Calculated properties

adsorbate-free α-quartz SiO$_{2}$(0001) terminated by siloxane bridges, etch step (*O)2SiF2 + HCl(g) → (*O)SiClF2 + *OH (HCl breaking the Si-O back bond; once the site has reacted with 2 HF), 1.44 nm² cell / HSE06-D3(BJ)//r2SCAN+rVV10 with a CCSD(T) cluster correction (remark: r2SCAN+rVV10 missed its lab check on barriers) / forward barrier from the adsorbed state 1.53 eV / E$_{TS}$ (relative to separated reactants) 1.30 eV / reverse barrier 0.96 eV / overall activation barrier ΔE‡ (largest uphill difference between any state and a subsequent one) 1.53 eV